DFT results

Compound; Symmetry; Case; Method; Distance from F to Be (the 3 nearest Be) [Å]; Stretching force constant between F and Be (the 3 nearest Be) [eV/Å²]; Distance from F to Be (the 4th nearest Be) [Å]; Stretching force constant between F and Be (the 4th nearest Be) [eV/Å²]
wurtzite BeO; P63mc; F on O's site, charge +1; GGA-PBEsol; 1.80; -0.7; 1.88; -1.7